crystal, system, functional, electron affinity (adiabatic) [eV]
gaseous TiH4, name: titanium tetrahydride, ωB97M-V//ωB97X-D3(BJ), 1.79